Formula & System & Theory & Remark & Formation energy of the Si vacancy [eV] & Formation energy of the Si self-interstitial [eV] \\
\hline
Si self-diffusion along the Σ3 (111)[1-10] symmetric tilt grain boundary in diamond-cubic Si & with charge 0 & r2SCAN & not checked against measurements & 3.90 & 3.77 \\